* adsorbed CHCHCCHCHCHC on Rh(100): rev-vdW-DF2 shortest bond from adsorbate C to surface Rh 2.01 Å, longest C-C bond length within the adsorbate 1.46 Å